First-principles data

Compound & Space group & System & Functional & Remark & Result & lab value \\
\hline
Bi2 Sb4 Te9 & C2/m, #12 & two-dimensional crystal, 1 layer & PET-OMAD-S+D3(BJ) (machine-learned potential) & - & formation energy -0.01 eV/atom & - \\
anatase (titanium dioxide) & - & (110) facet, 4.0 Å film & PBEsol+U & - & ionization potential 5.86 eV & TiO2 (anatase, I41/amd): ionisation energy 7.3 eV (valence band maximum relative to vacuum) \\
Cl3 In4 N3 & Cm, #8 & - & DFT-PBEsol & - & shear modulus (Hill average) 12.33 GPa; Young's modulus (Hill average) 33.51 GPa; Poisson's ratio (Hill average) 0.359; longitudinal speed of sound in a polycrystal 3.382 km/s; transverse speed of sound in a polycrystal 1.586 km/s; elastic Debye temperature 193.9 K & - \\
As2 In5 P3(100) surface & I4̄m2, #119 & 8.6 Å film & DFT-PBE & - & ionization potential 5.03 eV & - \\
Al2 Ni1 & P3̄m1, #164 & - & DFT-PBEsol & - & calculated band gap 0.00 eV & - \\
Co1 Cu2 & Fm3̄m, #225 & - & DFT-PBE & - & spin polarisation near the Fermi level -76.19 %; largest spin moment on one atom 1.612 μB & - \\
ilmenite-type MgSnO3 & R-3 & (11-20) surface, 5.2 Å film & DFT (LDA) & - & calculated band gap 2.03 eV & MgSnO3 (phase not stated): optical gap 3.38 eV (film, direct allowed, spray-deposited from 1:1 Mg:Sn solution, annealed at 500 C, Tauc plot) \\
Al2 Ga2 O8 Sn1 & C2/m, #12 & - & DFT-PBE & - & lattice constant a 12.01 Å; lattice constant b 3.068 Å; lattice constant c 9.607 Å; β of the conventional cell 123.5 ° & - \\
Al1 In2 N4 Sc1 & P4̄2m, #111 & Si substitutional on Al, 1 in 4 & DFT (r2SCAN) & doubtful & substitution energy 1.14 eV & - \\
Al1 Ga2 In3 S3 Se3 & Cm, #8 & two-dimensional crystal, 3 layers & PBE+D3(BJ) & doubtful & electron affinity 4.28 eV & - \\
Bi4 Se3 Te3 & P2/m, #10 & two-dimensional crystal, 2 layers & hybrid DFT (HSE06) & - & electron affinity 4.65 eV & - \\
Sc1 Zn3(0001) surface & P6₃/mmc, #194 & 4.4 Å film & DFT-PBE & - & work function 4.18 eV & - \\
niobium disulfide & - & neutral vacancy on the S sublattice in a sheet, 36-atom cell & DFT (r2SCAN) & - & work function 5.97 eV & - \\
Al2 N5 Sc3(110) surface & I4/mmm, #139 & 4.3 Å film & DFT-PBE & doubtful: it includes the strain energy of another functional's geometry & surface energy 1.04 J/m2 & - \\
Pd1 S1 Se1 & Pca2₁, #29 & - & DFT (r2SCAN) & doubtful: it relaxed to a cell whose proportions differ from the given one's by over 8% & formation energy -0.34 eV/atom & - \\
Sc2In2AlN5 & R3m & neutral Al-on-Sc antisite (site 2 of 2), 40-atom cell, from the pure elements & DFT-PBEsol & - & formation energy 1.98 eV & - \\